Computed values

* tetragonal Sc5PSe4 (100) (I4/m, no. 87), 8.5-Å-thick slab: r2SCAN meta-GGA work function Φ 2.89 eV
* tetragonal MgTaRh2 (100) (I4/mmm, no. 139), 6.3-Å-thick slab: r2SCAN meta-GGA work function Φ 4.43 eV
* tetragonal Fe5Co3PtNi (110) (P4mm, no. 99), 3.8-Å-thick slab: HSE06 hybrid DFT (remark: doubtful) work function Φ 4.54 eV
* Pd8Cu3 (C2/m), (100) surface, 8.3 Å film: DFT-LDA work function Φ 5.34 eV
* monoclinic Zr2Ti2C3 (010) (C2/m, no. 12), 6.5-Å-thick slab: HSE06 hybrid DFT work function Φ 3.02 eV
* cubic UNi2Sn (110) (Fm-3m, no. 225), 4.5-Å-thick slab: DFT (PBEsol) work function Φ 3.59 eV
* tetragonal Ru4FeAl5 (110) (P4/mmm, no. 123), 4.2-Å-thick slab: HSE06 hybrid DFT (remark: doubtful) work function Φ 4.68 eV
* Sc2ZrN3 (P-3m1), (10-10) surface, 5.5 Å film: r2SCAN meta-GGA work function Φ 3.73 eV